Calculated properties

Task: estimate the r2SCAN result for Y4CN in #74.
Answer: volume 21.9 Å^3/atom